{"compound": "t-Hf₀.₅Zr₀.₅O₂ (space group P42/nmc) with 3.12% Ca on cation sites, 1.56% compensating V_O and 3.12% uncompensated V_O, each per O site", "system": "cell and ions relaxed to zero stress, single Zr₁₆Hf₁₅CaO₆₁ SQS cell", "method": "r2SCAN+rVV10", "remark": "not checked against measurements", "smallest pseudocubic lattice constant [Å]": 5.072, "intermediate pseudo-cubic cell parameter [Å]": 5.075, "largest of the three pseudocubic cell lengths [Å]": 5.164}
{"compound": "aluminum", "space_group": "Fm3̄m, cubic", "system": "yttrium on the aluminum sublattice at the γ_us configuration for (111) slip by 1/6[112̄]", "method": "RPBE on r2SCAN geometries", "remark": "not checked against measurements", "E_seg at the site nearest the fault plane, negative for binding [eV]": -0.313}
{"compound": "pseudomorphic Os/Pt(111)", "method": "RPBE", "remark": "the same calculation in r2SCAN+rVV10 missed its lab check on wetting", "per-atom energy of deposited monolayer 1 relative to the unstrained bulk metal (negative if the film wets the substrate) [eV]": 0.97, "film growth energy per atom for monolayer 2, referenced to the relaxed bulk metal [eV]": -0.23, "film growth energy per atom for monolayer 3, referenced to the relaxed bulk metal [eV]": 0.00, "change in surface energy on adding the first monolayer, relative to the bulk metal [J m-2]": 2.25, "average energy per atom to desorb the whole first monolayer as free atoms [eV]": 6.63, "energy per film atom to move the first monolayer from on top of the substrate to just below its top layer [eV]": -0.69}
{"compound": "loss of NH from HNCO to give CO in the gas phase", "system": "parent molecule: isocyanic acid", "method": "PBE0-D3(BJ)//ωB97X-D3(BJ)", "remark": "not checked against measurements", "dissociation energy at 0 K [eV]": 4.05}
{"compound": "CaMgSi₂O₆ in non-crystalline form", "system": "reaction Ca-O + H2O → Ca-OH + H-O of one molecule with one Ca-O bond, for a single typical 2.27 Å bond, target Ca 6-fold coordinated by O, leaving O attached to 1 Si and 2 Ca at 117° and 135° to the bond", "method": "transition-state theory on r2SCAN+rVV10", "remark": "not checked against measurements; a learned potential made the glass; other bonds change too; may be several orders of magnitude too high; the search is unsure in glasses with a metal; the attacked bond doesn't fully break; no tunnelling or back reaction", "common logarithm of the rate per bond in s⁻¹ at sorption equilibrium with 1 bar of gas at 25 °C": -19.3}
{"compound": "amorphous Ta₂O₅ with 4.7 OH/nm²", "system": "reaction C4H12NOSi* + H2O → C4H13NOSi + OH* at a full inhibitor layer of bis(dimethylamino)dimethylsilane (bound by SiMe2(NMe2)2 + H* → SiC4H12N* + C2H7N; 3.1 per nm²), lateral cell area: 1.27 nm²", "method": "r2SCAN+rVV10", "remark": "this method missed its lab check on layers' densities and losses; a lower path may exist; one patch of a glass that a learned potential made; the products lie above the transition state; the slab has a lower form", "barrier height measured from the adsorbed state [eV]": 0.79, "transition-state energy relative to the separated reactants [eV]": 0.03}
{"compound": "α-cristobalite SiO2(101) with 4.9 single silanols per nm²", "system": "Hf atom (in C13H17HfO; bonded to O and 10 C, and to O of the surface) of the adsorbed product of the step O-H* + Hf(MeCp)2Me(OMe) → O-Hf(MeCp)2(OMe)* + CH4, coverage 0.61 per nm²", "method": "r2SCAN ΔSCF on r2SCAN+rVV10 geometries", "remark": "not checked against measurements; the product may have lower forms; less sure for a transition metal in a compound", "core-level Hf 4f7/2 binding-energy shift (relative to Hf bonded to O and 11 C in gaseous Hf(MeCp)2Me(OMe)) [eV]": 1.04, "initial-state part of the Hf 4f7/2 shift (relative to Hf bonded to O and 11 C in gaseous Hf(MeCp)2Me(OMe)) [eV]": 1.57, "final-state (screening) part of the Hf 4f7/2 shift (relative to Hf bonded to O and 11 C in gaseous Hf(MeCp)2Me(OMe)) [eV]": -0.53}
{"compound": "Σ55 (9-52)[11-2] symmetric tilt grain boundary in fcc Ir", "method": "r2SCAN", "remark": "not checked against measurements", "ideal work of separation referenced to relaxed pristine surfaces [J m-2]": 4.57, "perfect-crystal cleavage energy for the planes of the boundary [J m-2]": 6.45}